crystal & case & functional & remark & C_Q(¹⁷O) [MHz] \\
\hline
a-InGaZnO$_{4}$ cooled at a rate of 3 × 10¹² K/s & O atom (bonded to 2 In and 1 Ga at 1.90 to 2.13 Å), quenched sample no. 4, free of defects & LAK on r²SCAN geometries & such values missed their lab check; a learned potential made the glass & 5.32 \\